Calculated properties

β-silicon carbide, indium replacing carbon (InC), charge state +1, 2 unpaired electrons | DFT-PBEsol (remark: rough, as its electronic state depends on the k-points) | In-Si bond length (3 nearest Si atoms): 2.33 Å | k_stretch(In–Si) for the 3 nearest Si atoms: 12.4 eV/Å² | separation between indium and its 4th closest neighboring silicon atom: 2.34 Å | k_stretch(In–Si) for the 4th nearest Si: 11.3 eV/Å²